First-principles data

crystal & space group & case & method & remark & result \\
\hline
CoCs2SiO4 & Cmc21 & - & r2SCAN+U and HSE06 & - & low-frequency dielectric constant 8 \\
AlNaSi2O6 jadeite & - & T = 600 K & DFT-r2SCAN & - & κL,a 4.0 W/(m·K); lattice thermal conductivity along the b axis 4.3 W/(m·K); κL,c 5.8 W/(m·K) \\
Sn2CdMgAs4 & I-4 & - & DFT-r2SCAN & - & rms deviation of tin atoms from their equilibrium positions along one axis at 0 K 3.9 pm; rms deviation of tin atoms from their equilibrium positions along one axis at 300 K 10.4 pm \\
Pt3PrB & P4mm & - & r2SCAN with spin–orbit coupling & The undoped crystal's own electrons and holes change the coefficient by 10 μV/K or more up to 10²¹ per cm³ at 300 K, up to 10²¹ at 600 K and up to 10²¹ at 900 K, and the second set's often at heavier doping and lower temperature too. Those values, of which some even have their sign reversed, hang on the overlap, and on giving electrons and holes the same relaxation time. r2SCAN can close a real gap. In the DFT code and without spin-orbit coupling, HSE06 gives these bands no gap & intrinsic σ/τ along the a axis at 300 K 270 ×10¹⁸ per Ω m s; intrinsic σ/τ along the a axis at 600 K 270 ×10¹⁸ per Ω m s; intrinsic σ/τ along the a axis at 900 K 270 ×10¹⁸ per Ω m s; undoped conductivity σ along lattice vector c divided by scattering time τ at 300 K 300 ×10¹⁸ per Ω m s; undoped conductivity σ along lattice vector c divided by scattering time τ at 600 K 300 ×10¹⁸ per Ω m s; undoped conductivity σ along lattice vector c divided by scattering time τ at 900 K 310 ×10¹⁸ per Ω m s \\
ordered Ba0.5Ca0.5F & R-3m & - & DFT-r2SCAN & - & Ba-projected ⟨ωph⟩ 91 cm^-1; Ca-projected ⟨ωph⟩ 152 cm^-1; F-projected ⟨ωph⟩ 217 cm^-1 \\
Ni(VO)2(PO4)2 & P21/c & - & r2SCAN+U and HSE06 & - & position of the strongest infrared absorption band 798 cm^-1; infrared intensity IIR of the strongest IR-active phonon 3524 km/mol; total infrared intensity 17598 km/mol; largest ωLO among the polar modes 1239 cm^-1 \\
ScCuCaTe3 & P21/m & holes & HSE06 with spin–orbit coupling & - & highest power factor normalised by the relaxation time at 300 K with a Seebeck coefficient of magnitude no less than 100 microvolts per K 4.9 ×10¹⁰ W/(m K² s) \\
NbO2F & Ima2 & - & DFT-r2SCAN & - & Kurtz–Perry effective second-harmonic generation coefficient dKP 17.5 pm/V; max. d_SHG (all polarizations parallel) 35.3 pm/V; nonlinear optical Miller delta δM 0.518 pm/V \\